Computed values

At the HSE06 level, an Al_{Si}-P_{Si} pair in zircon-type hafnium silicate (charge -1, spin 1/2, about C1 symmetry, nucleus: O with 1 P at 1.68 Å and 2 Hf at 2.12 to 2.20 Å, 1.68 Å from the atom with the most spin) (remark: this charge is never the stable one) shows a ¹⁷O isotropic hyperfine coupling constant of -144 MHz, a ¹⁷O anisotropic hfi parameter (A∥ − a)/2 of -27.5 MHz, an e²qQ/h for ¹⁷O of -4.29 MHz, a quadrupole asymmetry parameter of 0.59, a spin density integrated over the atom's Voronoi cell of 0.171 electrons and a l = 0 projected spin population in the atom's PAW sphere of 0.016 electrons.

At the r²SCAN on HSE06 geometries level, Zn on Al's site next to Zn on Al's site in α-Al2O3 [R-3c] (charge +1, spin 3/2, about C1 symmetry, nucleus: O with 2 Al at 1.87 to 1.95 Å and 2 Zn at 1.99 to 2.05 Å, with the most spin) (remark: the ground state is unsure; in a test radical the isotropic part was over 25% off the all-electron value) shows a ¹⁷O isotropic hyperfine coupling constant of -13.7 MHz and a ¹⁷O anisotropic hfi parameter (A∥ − a)/2 of -17.8 MHz.

At the r²SCAN on HSE06 geometries level, Ir_{Hf} in monoclinic hafnium oxide (charge +2, spin 3/2, about C1 symmetry, nucleus: O with 1 Ir at 1.93 Å and 2 Hf at 2.13 Å, 1.93 Å from the atom with the most spin) (remark: the ground state is unsure; in a test radical the isotropic part was over 25% off the all-electron value) shows a ¹⁷O isotropic hyperfine coupling constant of -7.00 MHz and a ¹⁷O anisotropic hfi parameter (A∥ − a)/2 of -6.22 MHz.

At the DD-PBE0 on HSE06 geometries level, Pt_{Hf} in HZO [Pc] (polar orthorhombic phase, Hf and Zr in alternate (001) planes, charge -1, spin 1/2, about C1 symmetry, nucleus: O with 1 Pt at 2.07 Å, 2 Zr at 2.18 to 2.27 Å and 1 Hf at 2.26 Å, 2.07 Å from the atom with the most spin) shows a ¹⁷O isotropic hyperfine coupling constant of -8.01 MHz, a ¹⁷O anisotropic hfi parameter (A∥ − a)/2 of -2.37 MHz, an e²qQ/h for ¹⁷O of -4.47 MHz and a spin density integrated over the atom's Voronoi cell of 0.011 electrons.

According to DD-PBE0 on HSE06 geometries, Mg on Ga's site next to Sn on Ga's site in β-Ga2O3 [C2/m] (charge +1, spin 1/2, on the Ga site with 6 O at a mean 2.00 Å and the Ga site with 6 O at a mean 2.00 Å, about C1 symmetry, nucleus: O with 2 Ga at 1.81 to 1.82 Å and 1 Mg at 1.98 Å, 2.89 Å from the atom with the most spin) has a ¹⁷O isotropic hyperfine coupling constant of -5.03 MHz, a ¹⁷O anisotropic hfi parameter (A∥ − a)/2 of -4.70 MHz, an e²qQ/h for ¹⁷O of 5.64 MHz and a spin density integrated over the atom's Voronoi cell of 0.025 electrons.

According to HSE06, F on O's site next to Mg on Zr's site in monoclinic ZrO2 [P21/c] (charge 0, spin 1/2, on the O site with 3 Zr at a mean 2.09 Å, about C1 symmetry, nucleus: O with 2 Zr at 2.01 to 2.02 Å and 1 Mg at 2.15 Å, 2.73 Å from the atom with the most spin) (remark: this charge is never the stable one) has a ¹⁷O isotropic hyperfine coupling constant of -5.42 MHz, a ¹⁷O anisotropic hfi parameter (A∥ − a)/2 of -5.53 MHz, an e²qQ/h for ¹⁷O of 0.96 MHz, a quadrupole asymmetry parameter of 0.39, a spin density integrated over the atom's Voronoi cell of 0.030 electrons and a l = 0 projected spin population in the atom's PAW sphere of 0.001 electrons.

At the HSE06 level, a Sn_{Si}-Na_{i} pair in alpha-quartz silica [P3221] (charge 0, spin 1/2, about C1 symmetry, nucleus: O with 1 Si at 1.59 Å, 1 Sn at 2.03 Å and 1 Na at 2.19 Å, 2.03 Å from the atom with the most spin) shows a ¹⁷O isotropic hyperfine coupling constant of -23.2 MHz, a ¹⁷O anisotropic hfi parameter (A∥ − a)/2 of -4.34 MHz, an e²qQ/h for ¹⁷O of -5.10 MHz, a quadrupole asymmetry parameter of 0.36, a spin density integrated over the atom's Voronoi cell of 0.026 electrons and a l = 0 projected spin population in the atom's PAW sphere of 0.003 electrons.